MACE-MPA-0 (machine-learned potential) predicts that La4P2O3 (P-6m2) has a stiffness matrix element C11 of 119.5 GPa, a stiffness matrix element C12 of 77.16 GPa, a stiffness matrix element C13 of 62.77 GPa, a stiffness matrix element C33 of 167.0 GPa and a stiffness matrix element C44 of -3.53 GPa.
PBE+D3(BJ) predicts that GaSbSTe2 (R3m) (remark: doubtful: the cell is unstable against strain in DFT) has a stiffness matrix element C11 of 35.43 GPa, a stiffness matrix element C12 of 81.31 GPa, a stiffness matrix element C13 of 27.11 GPa, a stiffness matrix element C33 of 40.70 GPa and a stiffness matrix element C44 of -47.71 GPa.
PET-OMat-S (machine-learned potential) gives Al (Im-3m) (remark: doubtful: the cell is unstable against strain in DFT) a stiffness matrix element C11 of 18.95 GPa, a stiffness matrix element C12 of 89.48 GPa and a stiffness matrix element C44 of 24.45 GPa.
SevenNet-l3i5 (machine-learned potential) gives PbCdTe2 (R3m) a stiffness matrix element C11 of 34.70 GPa, a stiffness matrix element C12 of 22.18 GPa, a stiffness matrix element C13 of 21.14 GPa, a stiffness matrix element C33 of 43.96 GPa and a stiffness matrix element C44 of 0.20 GPa.